Ga2 Se1 Te1 (P3m1, #156), freestanding sheet, 1-layer by r2SCAN+D3(BJ) (remark: doubtful) -> ionization potential 5.72 eV
Pd2 Se3 Te1 (P2_1, #4), freestanding sheet, 2L by PBE+rVV10L (remark: doubtful) -> ionization potential 4.79 eV